Calculated properties

At the PBE level, orthorhombic CdPb2As2 (space group Cmc2_1) shows a lowest optical phonon at the zone centre (negative if imaginary) of 26.75 cm⁻¹.

According to PBE0@PBE, the (010) facet of cotunnite-type barium dichloride (7.0 Å slab) has a calculated band gap of 7.29 eV.

According to WC, the (100) facet of orthorhombic Al2CuCoRu2 (space group Cmmm) (6.2 Å slab) (remark: doubtful: it includes the strain energy of another functional's geometry) has a surface energy of 2.59 J/m².

According to PBE, the (110) surface of LiAgF2 (space group I-42d) (5.5 Å film) has a mean distance to the nearest neighbour of 1.901 Å, a distance between the film's outermost nuclei of 4.410 Å and a shortest distance between two atoms of 1.782 Å.